First-principles data

| formula | space group | functional | remark | K/μ | longitudinal sound velocity [km/s] | transverse sound velocity [km/s] | average acoustic velocity [km/s] | Debye temperature θD [K] | κph,min [W/(m K)] |
|---|---|---|---|---|---|---|---|---|---|
| Mn2IrSi | I-4m2 | DFT (r2SCAN) | metallic, and in good metals electrons carry most of the heat | 2.35 | 4.99 | 2.60 | 2.91 | 367 | 1.0 |
| ErPt3 | Pm-3m | DFT (r2SCAN) | metallic, and in good metals electrons carry most of the heat | 2.39 | 4.06 | 2.10 | 2.35 | 274 | 0.70 |
| CaY2S4 | Cmcm | DFT (r2SCAN) | - | 2.02 | 5.75 | 3.14 | 3.50 | 362 | 0.81 |
| AuLaTe | P4/nmm | r2SCAN+rVV10 | metallic, and in good metals electrons carry most of the heat | 6.50 | 2.94 | 1.05 | 1.20 | 116 | 0.30 |
| Ga3InPd4Ba2 | P-4m2 | DFT (r2SCAN) | metallic, and in good metals electrons carry most of the heat | 4.21 | 3.53 | 1.50 | 1.70 | 180 | 0.46 |
| NbGaO4 | C2/m | DFT (r2SCAN) | - | 2.79 | 7.43 | 3.65 | 4.10 | 527 | 1.5 |
| YSc5P6 | C2/m | DFT (r2SCAN) | metallic, and in good metals electrons carry most of the heat | 1.47 | 7.32 | 4.37 | 4.84 | 535 | 1.2 |
| rorisite (CaClF) | P4/nmm | DFT (r2SCAN) | - | 1.90 | 5.59 | 3.11 | 3.46 | 400 | 0.99 |